DFT results

With PBEsol, we obtain for FePt2Ni9 (space group Cmmm) a computed band gap E_g of 0.0 eV.